Crystal; Space group; Case; Functional; Average DOS within approximately ±0.4 eV of the Fermi level [states/eV per atom]
tetragonal In2MgRh3; No. 123; Cd incorporated on the In sublattice, 1-in-8 replacement; OFR2; 0.332